When NiTaO4 (#109) is calculated with HSE06, the magnetic moment is 0.17 μB/atom.
We ran HSE06 on Lu2ScCr6N9 (#148) and found that its magnetic moment is 0.00 μB/atom.
When CoBr2 (Pna21) is calculated with r²SCAN+rVV10, the magnetic moment is 0.00 μB/atom.
We ran r²SCAN+rVV10 on Sc2S9 (#15) and found that its magnetic moment is 0.00 μB/atom.